First-principles data

crystal; space group; case; theory; remark; result
clean (100) surface of TiN; -; "C atom (in CH3O2S; bonded to 3 H and S) of reacted MeSO3H (split into CH3O2S (on Ti) and OH (on Ti)), coverage 0.86 per nm²"; r2SCAN on r2SCAN+rVV10 geometries; "other products may be lower; the hole is probably overscreened in this small cell"; "q_Bader(C) with the core hole (hole charge included) -1.15 e; extra electrons in the adsorbate's Bader volumes with the core hole relative to the ground state (overestimate of charge transfer) 0.48"
bare Mo(110); -; "C atom (in C6H18HfN3; bonded to 3 H and N; C-N 1.45 Å) of the adsorbed product of the step Hf(NMe2)4 → Hf(NMe2)3* + NMe2*, coverage 0.89 per nm²"; r2SCAN ΔSCF on r2SCAN+rVV10 geometries; "not checked against measurements; the product may have lower forms"; initial-state contribution to ΔE_B(C 1s), referred to the vacuum level by adding the adsorbate-free slab's work function, relative to the C site with one N and 3 H neighbors in Hf[N(CH3)2]4(g) 1.25 eV
amorphous In-Zn oxide (In:Zn = 5:1); -; O atom (neighbours In at 2.05 Å (which has 5 O), In at 2.06 Å (5 O), In at 2.14 Å (5 O)), defect-free, quenched sample 2; HSE06 ΔSCF on r2SCAN geometries; "not checked against measurements; a learned potential made the glass"; O 1s binding energy relative to the average for oxygen in the defect-free film -0.21 eV
Al; Fm-3m; step along [011] on the (100) surface, unreconstructed, one layer high, from the vicinal (7 -1 1) surface with terraces 9.9 Å wide; DFT (PBEsol); "the same calculation in r2SCAN+rVV10 missed its lab check; not converged with the slab's thickness or the k-mesh"; "step energy per repeat unit along the edge 120 meV; step line energy 42.2 meV/Å"
reaction Al(C2H5)* + H* → Al* + C2H6* on Al/Rh-terminated RhAl(110); -; -; harmonic transition-state theory on rev-vdW-DF2; this method missed its lab check on barriers; "log10 of the forward rate constant in site⁻¹ s⁻¹ at 200 °C and unit coverages -5.3; log10 of the forward rate constant in site⁻¹ s⁻¹ at 300 °C and unit coverages -2.1; log10 of the forward rate constant in site⁻¹ s⁻¹ at 400 °C and unit coverages 0.1; base-10 logarithm of the per-site reverse rate constant in s⁻¹ at 300 °C and unit coverages 3.1"
clean (0001) facet of Ru; -; "NH3 adsorbed on a full inhibitor layer of butanethiol (bound by BuSH → C4H9S* + ½ H2; 5.7 per nm²), 1.57 nm² cell"; rev-vdW-DF2//r2SCAN+rVV10; "r2SCAN+rVV10 missed its lab check on layers' densities and losses; includes a rearrangement of the surface"; adsorption energy for molecular (undissociated) adsorption, negative if favorable 0.02 eV
gas-phase reaction BiH2(NiPr2) → BiH2(NHiPr) + propene; -; -; transition-state theory on ωB97M(2)//PBE0-D3(BJ); not checked against measurements; "log10 k_uni (s⁻¹) in the high-pressure limit at 200 °C -14.5; log10 k_uni (s⁻¹) in the high-pressure limit at 300 °C -9.5; log10 k_uni (s⁻¹) in the high-pressure limit at 400 °C -6.0"
amorphous InGaZnO4 with a low mass density of 5.53 g cm⁻³; -; "Ga atom (bonded to 4 O; 3.33 Å from the defect) at an O vacancy holding one H (charge -1; as H on metal; the missing O was bonded to 1 Ga and 2 Zn; nearest metals Ga at 1.6 Å, Zn at 2.4 Å, Zn at 2.8 Å, Zn at 3.3 Å and Ga at 3.3 Å)"; DFT (r2SCAN); "such values missed their lab check; a learned potential made the glass; metals trap two of the electrons, and in HSE06 such forms are almost never as stable as charge +1"; "⁷¹Ga quadrupolar coupling constant C_Q -12.8 MHz; quadrupolar asymmetry 0.23"